Computed values

* CsLiTeBr4Cl2 (C2): PBEsol enthalpy of formation -1.2 eV atom⁻¹